Computed values

## an isolated pair of neutral Cd and Ir atoms, lowest electronic state found, the interaction energy over the bare nuclei's repulsion
scalar-relativistic r2SCAN results
remark: not checked against measurements
φ(r = 0.9 Å): 0.00761
φ(r = 1 Å): 0.00529

## Si(110), with one H on each top Si atom, etch step (*Si)SiF3 + H2O(g) → *SiH + SiF3(OH)(g) (H2O breaking the last Si-Si back bond; once the site has reacted with 2 HF), 1.25 nm² cell
HSE06-D3(BJ)//r2SCAN+rVV10 results
remark: r2SCAN+rVV10 missed its lab check on barriers; may include the relief of strain in an etched pit
ΔE‡_rev (adsorbed products → TS): 3.37 eV

## gaseous Zn(O2CH)2, name: bis(formato)zinc
CCSD(T)//ωB97X-D3(BJ) results
remark: not checked against measurements
IP_vert: 11.57 eV
adiabatic IP (cation undergoes rearrangement): 10.67 eV
adiabatic electron affinity including structural rearrangement of the anion: 0.61 eV
anion vertical detachment energy (after anion rearrangement): 2.36 eV

## pristine W(110), HfCl4 adsorbed on a full inhibitor layer of butylphosphonic acid (bound by BuPO3H2 → PC4H10O3* + ½ H2; 5.4 per nm²), less one molecule per cell,, 1.48 nm² cell
transition-state theory on rev-vdW-DF2//r2SCAN+rVV10 results
remark: not checked against measurements; the adsorbed precursor has a lower state, perhaps behind a barrier; the reference layer relaxed to a lower form; with estimated vibrations
log10[k$_{des}$,mol (s⁻¹)] at 150 °C: 12.7

## tetragonal copper dialuminide (#140), germanium on the aluminum site (GeAl)
RPBE + defect scattering theory results
remark: not checked against measurements
Δρ$_0$,avg/c in the dilute limit: 1.56 μΩ cm per at.%

## diamond (carbon), substitutional selenium impurity (SeC), neutral, 1e20 defects/cm³
r2SCAN + T-matrix and Boltzmann transport results
remark: this method missed its lab check
mean phonon-defect scattering rate τ⁻¹ at 4 THz from the force-constant perturbation V$_K$ alone: 4.5 ns⁻¹
mean phonon-defect scattering rate τ⁻¹ at 6 THz from the force-constant perturbation V$_K$ alone: 40 ns⁻¹
mean phonon-defect scattering rate τ⁻¹ at 8 THz from the force-constant perturbation V$_K$ alone: 290 ns⁻¹
mean phonon-defect scattering rate τ⁻¹ at 12 THz from the force-constant perturbation V$_K$ alone: 200 ns⁻¹
mean phonon-defect scattering rate τ⁻¹ at 16 THz from the force-constant perturbation V$_K$ alone: 120 ns⁻¹
mean phonon-defect scattering rate τ⁻¹ at 24 THz from the force-constant perturbation V$_K$ alone: 120 ns⁻¹

## amorphous In-Ga-Zn-O (In:Ga:Zn = 1:3:2), O atom (bonded to 2 Ga and 1 Zn; 2.84 Å from the defect) at an O vacancy holding two H (charge 0; as two H on metals; the missing O was bonded to 2 Ga and 1 Zn; nearest metals Ga at 1.9 Å, Ga at 2.0 Å, Zn at 2.2 Å, Ga at 3.1 Å and Ga at 3.2 Å)
DFT (r2SCAN) results
remark: such values missed their lab check; a learned potential made the glass
oxygen-17 quadrupolar coupling C_Q: 4.46 MHz
EFG tensor asymmetry: 0.54

## untwisted (0°) bilayer of CdBr$_2$ atop InSe with the bottom-to-top stacking sequence AbbA BcA, sites lettered from the bottom, anions in capitals, strained to a common lattice
optB86b-vdW results
remark: not checked against measurements
VB edge position relative to E$_{vac}$ on the upper side: -6.070 eV
E$_{CBM}$ − E$_{vac}$ (top side): -4.563 eV

## bare Mo(110), reaction [C4H7O]* + MoCl5 → Cl* + [C4H7O]MoCl4* at a full inhibitor layer of butanal (bound by butanal → C4H7O* + ½ H2; 5.9 per nm²), less one molecule per cell,, 1.54 nm² cell, gas at 10 Pa
transition-state theory on rev-vdW-DF2//r2SCAN+rVV10 results
remark: not checked against measurements; each molecule is taken to wait as the bound ion; from a constrained structure, not a true saddle; the adsorbed precursor is ionized, so this holds only at about one per cell; the product can fall back, so it assumes a further step that takes 1 s; the rate leaves out the wait in a deeper state, so may be far too fast; the top may be a constrained point on the way into the layer; with estimated vibrations
log₁₀ of the net reaction rate per surface site (s⁻¹) at 250 °C, side reactions ignored: -1.8
log₁₀ of the net reaction rate per surface site (s⁻¹) at 400 °C, side reactions ignored: -4.5
log₁₀ of the net reaction rate per surface site (s⁻¹) at 550 °C, side reactions ignored: -6.3

## clean AlN(11-20), neutral Si atom on Al's site, 1.07 nm² cell
r2SCAN+rVV10 results
remark: the reference has a trapped carrier, so it depends on that one's depth; charges from the smooth valence density
Bader charge of the Si atom (in the top atomic layer): 2.26 e
Bader charge of the Si atom (in the second atomic layer): 3.04 e
Bader charge of the Si atom (in the third atomic layer): 3.03 e
Bader charge of the Si atom (in the fifth atomic layer): 3.04 e

## Rh adatom on the Al-terminated RhAl(210) surface (CsCl structure), ideal cut, lowest-energy termination
DFT (PBEsol) results
remark: the same calculation in r2SCAN missed its lab check on pure metals' adatoms
energy barrier to migration parallel to [001]: 1.48 eV
Arrhenius activation energy for diffusion (formation + migration) in direction [001], stoichiometric material at 300 °C: 2.16 eV

## [SbOF(OH)$_4$]²⁻ in aqueous solution, octahedral, singlet
ωB97M-V/SMD//B3LYP-D4 with 12 explicit outer waters results
net intrinsic atomic orbital charge of the outer-sphere water molecules: -0.64 e

## aqueous-phase H$_3$O⁺-mediated hydrolysis of the Si–N linkage in hydrogen-rich nitride or polysilazane modeled as the SiH(NH$_2$)$_2$-NHSiH$_3$ cluster, 3 further explicit waters, etchant at 1 mol/L, associative path
r2SCAN-D4/SMD//B3LYP-D4 results
remark: this method missed its lab check; the change with temperature is unreliable; probably overstates the barrier, as another protonated group would leave first; another path, with a much lower barrier, may be taken instead; ωB97M-V's Si-N barriers are far below those from measured etch rates
log10 of the Eyring rate constant per bond (s⁻¹) at 80 °C and 1 M etchant: 5.9
log10 of the Eyring rate constant per bond (s⁻¹) at 160 °C and 1 M etchant: 6.8

## gallium antimonide, fluorine interstitial (F$_\text{i}$)
DD-RSH-CAM results
nearest-neighbour distance d$_{NN}$ of F (neighbour: Ga), charge +1: 1.90 Å
nearest-neighbour distance d$_{NN}$ of F (neighbour: Ga), charge -1: 2.18 Å

## NH$_2$/NH-terminated amorphous Si$_3$N$_4$ (4.3 NH$_2$/nm², 4.3 NH/nm²), reaction N-H* + HfCp2Cl2 → N-Hf(C5H5)2Cl* + HCl (HfCp2Cl2 = dichlorobis(cyclopentadienyl)hafnium) at a full inhibitor layer of acetylacetone (enol) (bound by Hacac + NH2* → C5H7O2* + NH3; 3.4 per nm²), less one molecule per cell,, 1.16 nm² cell
r2SCAN+rVV10 results
remark: not checked against measurements; from a constrained structure, not a true saddle; its edge-sharing tetrahedra may be unusually reactive; one patch of a glass that a learned potential made; the products lie above the transition state; the slab has a lower form
transition-state energy relative to the separated reactants: 1.77 eV
transition-state energy difference between the inhibited and uninhibited surfaces (inhibited − uninhibited, each at its best site): 1.78 eV

## CO$_2$ adsorbed on F-precovered Rh(111) with 11.9 F atoms per nm², 1.01 nm² cell
optB88-vdW//rev-vdW-DF2 results
remark: the same calculation in rev-vdW-DF2 missed its lab check on clean surfaces
surface binding energy of the adsorbate, E$_b$ (negative if bound): -0.45 eV

## Zn–O bond scission in Zn(OH)(H$_2$O)$_2$–OZn(OH)(H$_2$O)$_2$ by the OH⁻ ion in water (cluster model of In-, Ga-, Zn- or Sn-based oxides like IGZO or ITO), 3 further explicit waters, etchant at 1 mol/L, hydrolysis
r2SCAN-D4/SMD//B3LYP-D4 results
remark: this method missed its lab check; the change with temperature is unreliable; the metal has fewer neighbors than in many solids, so may react far more easily than its film; the metal may hold too few waters; ωB97M-V's barriers on metals are below measured ones; forms with a further bridge, which can be much lower, were left out
log10 of the Eyring rate constant per bond (s⁻¹) at 80 °C and 1 M etchant: 6.8

## orthorhombic Lu$_2$Ni$_3$Si$_5$ (#72), r2SCAN structure, axes c < a < b
r2SCAN with spin–orbit coupling results
average Fermi velocity: 5.44 ×10⁵ m/s

## hydrogen interstitial defect in a-Ga-Zn-O, Ga/Zn = 5/1, mean over sites
DD-PBE0 results
remark: a learned potential made the glass; not checked against measurements; leaves out levels buried in the valence band, so may be too shallow; some of its traps are shallow in r2SCAN, and may ionise in a larger cell
filled Kohn-Sham defect level relative to the conduction band minimum (charge -1, as a hydroxyl beside two trapped electrons): -3.15 eV

## a-HfO$_2$ with a surface OH coverage of 6.7 per nm², HfCl4 adsorbed on a full inhibitor layer of butanethiol (bound by BuSH + OH* → C4H9S* + H2O; 3.3 per nm²), less one molecule per cell,, 1.19 nm² cell, gas at 10 Pa
transition-state theory on rev-vdW-DF2//r2SCAN+rVV10 results
remark: not checked against measurements; one patch of a glass that a learned potential made; with estimated vibrations
lg θ$_{eq}$ for molecular adsorption at 250 °C, with no reactions considered: 0.0

## Si$_{0.5}$Ge$_{0.5}$(100)-(2×1) slab with one Cl adsorbed on each atom of the surface dimers, SiHCl3 adsorbed, 1.22 nm² cell
ωB97M-V//r2SCAN+rVV10 results
remark: not checked against measurements; one random arrangement of the alloy
molecular ΔE$_{ads}$ (negative for binding): -0.32 eV

## Cu$_2$O(100) with 5.6 bridging OH per 100 Å² (model for the native oxide on copper), reaction O-[C4H12NSi]* + Ru(EtCp)2 → O-Ru(EtCp)* + [C4H12NSi]EtCp (Ru(EtCp)2 = bis(ethylcyclopentadienyl)ruthenium) at a full inhibitor layer of bis(dimethylamino)dimethylsilane (bound by SiMe2(NMe2)2 + H* → SiC4H12N* + C2H7N; 1.4 per nm²), 1.43 nm² cell, gas at 10 Pa
transition-state theory on optB88-vdW//r2SCAN+rVV10 results
remark: not checked against measurements; from a constrained structure, not a true saddle; the final products' energy is unknown; with estimated vibrations
log₁₀ of the net reaction rate per surface site (s⁻¹) at 150 °C, side reactions ignored: -42.3
log₁₀ of the net reaction rate per surface site (s⁻¹) at 250 °C, side reactions ignored: -34.5
log₁₀ of the net reaction rate per surface site (s⁻¹) at 350 °C, side reactions ignored: -29.2

## elementary step CH$_3$OH* + F* → CH$_3$O* + HF* on Ir(111)
rev-vdW-DF2 results
remark: this method missed its lab check; a lower minimum lies just before the saddle; the top lies below the separated reactants or products
E$_a$ relative to separately adsorbed reactants: 0.20 eV

## reaction Ru(chd)(CO)3* + O* → Ru(cyclo[CH2CHCHCHCHCH])(CO)3* + OH* on Ru(0001) precovered with 5.0 O per nm², 1.59 nm² cell, chd: 1,3-cyclohexadiene
rev-vdW-DF2 results
remark: this method missed its lab check on clean surfaces' barriers
E$_a$ relative to separately adsorbed reactants: 1.42 eV